Simulation summary

bismuth oxyselenide (Bi₂O₂Se) (#139); r2SCAN+rVV10; D_calc: 9.58 g/cm³; energy above the lowest-energy combination of other phases: -70 meV atom⁻¹; cohesive energy per atom: 3.81 eV atom⁻¹